Simulation summary

I41/amd BaCu2O2(100) on I41/amd SrCu2O2(100) was studied in r²SCAN+rVV10, where its work of separation equals 1.70 J m⁻², its minimum distance across the interface d_min equals 1.83 Å and its potential step due to the interface dipole equals -0.724 eV.
Au(001) on Sr-ended SrZrO3(101) (orthorhombic perovskite structure) was studied in r²SCAN+rVV10 (remark: this method failed a lab check: a work of adhesion's change between two substrates), where its work of separation equals 0.910 J m⁻², its work of adhesion Wad (at most 2γ_metal) equals 0.906 J m⁻² and its equilibrium contact angle equals 110 °.
a film of β-PbF2(111) on trigonal HfS2(0001) was studied in r²SCAN+rVV10, where its work of separation equals 0.266 J m⁻², its minimum distance across the interface d_min equals 3.06 Å and its potential step due to the interface dipole equals 0.223 eV.
a film of trigonal La2O3(0001) on hexagonal ZnS(0001)A [4H polytype] was studied in r²SCAN+rVV10, where its work of separation equals 0.944 J m⁻², its minimum distance across the interface d_min equals 1.99 Å and its potential step due to the interface dipole equals -1.52 eV.
a film of cubic SrHg(110) on cubic SrF2(110), lattice match 2 was studied in r²SCAN+rVV10 (remark: this method failed a lab check: work of separation), where its work of separation equals 0.860 J m⁻².
Within r²SCAN+rVV10, a film of cubic RbF(100) on cubic ZnSe(100) is found to have a work of separation of 0.566 J m⁻², a minimum distance across the interface d_min of 2.03 Å and a potential step due to the interface dipole of -2.64 eV.
a film of cubic CaO(100) on cubic Lu2O3(100) was studied in r²SCAN+rVV10, where its work of separation equals 1.27 J m⁻², its minimum distance across the interface d_min equals 2.12 Å and its potential step due to the interface dipole equals -0.449 eV.
Within r²SCAN+rVV10, a film of cubic HfN(100) on tetragonal HfH2(112) is found to have a work of separation of 2.67 J m⁻², a minimum distance across the interface d_min of 2.12 Å and a contact potential difference Φ(HfN) − Φ(HfH2) of -1.18 eV.